Computed values

Task: estimate the HSE06 result for F₄O₂Rb₂Te (space group I4/m, #87).
Answer: calculated lowest direct bandgap 5.383 eV, GH 6.04 GPa, modulus of elasticity (Hill average) 15.58 GPa, C11 18.19 GPa, C12 8.57 GPa and C13 8.48 GPa

Task: estimate the evGW@r²SCAN result for C₆H₈Al₂O₄ (space group P1̄, #2) (-1% uniaxial strain along [001]).
Answer: calculated lowest direct bandgap 6.312 eV

Q: What does evGW@r²SCAN give for C₁₃H₁₁Br₂N₂Sb (space group Cm, #8)?
A: The calculated lowest direct bandgap is 4.939 eV.

Task: estimate the HSE06 result for Zn4O3S (space group I-42m) (+1.6% uniaxial strain along [110], other dimensions held).
Answer: calculated lowest direct bandgap 2.254 eV, hole eff. mass (directional harmonic avg.) 0.594 m₀, ΔE vs. the undeformed cell 1.923 meV per atom and applied uniaxial stress (σ > 0 for tension) 3.005 GPa

Q: What does r²SCANh give for PtS₄Sn (space group P4̄m2, #115) (+2% uniaxial strain along [001])?
A: The calculated lowest direct bandgap is 2.427 eV.

Q: What does HSE06 give for Cu₂SnTe₃ (space group Imm2, #44) (+1.5% biaxial strain in the (010) plane, other dimensions held) (remark: doubtful)?
A: The calculated lowest direct bandgap is 0.244 eV.

Task: estimate the r²SCAN+D3(BJ) result for C₂₈H₃₀O₂S₂ (space group P1̄, #2).
Answer: calculated lowest direct bandgap 0.908 eV

Task: estimate the HSE06 result for cubic Ag₃O₄P (-0.8% uniaxial strain along [001]).
Answer: calculated lowest direct bandgap 1.923 eV, median of the optical transition energies 10.62 eV, ΔE vs. the undeformed cell 0.205 meV per atom and applied uniaxial stress (σ > 0 for tension) -0.464 GPa

Q: What does LAK give for HfGeO4 (space group Pmmn) (on the lattice of HfTiO4)?
A: The calculated lowest direct bandgap is 1.711 eV.

Q: What does evGW0@r²SCAN give for InPS (space group C2/m, #12)?
A: The calculated lowest direct bandgap is 2.198 eV.

Q: What does WC give for GaO₆ScW (space group P3̄1c, #163)?
A: The calculated lowest direct bandgap is 2.725 eV.

Q: What does GW (G0W0@r²SCAN) give for Be₄MgSSe₄ (space group R3m, #160) (+1% biaxial strain in the (10-10) plane)?
A: The calculated lowest direct bandgap is 4.266 eV.

Q: What does GW (G0W0@HSE06) give for AuLa₂LiO₂Se₂ (space group P4̄m2, #115)?
A: The calculated lowest direct bandgap is 2.572 eV.

Q: What does r2SCAN give for F₂HNa (space group R3̄m, #166)?
A: The calculated lowest direct bandgap is 7.989 eV.

Task: estimate the HSE12 result for Ba₂H₃In₃Si₃Sr (space group R3, #146).
Answer: calculated lowest direct bandgap 1.708 eV and median of the optical transition energies 3.562 eV

Task: estimate the r2SCAN result for B₆Bi (space group R3̄m, #166).
Answer: calculated lowest direct bandgap 1.298 eV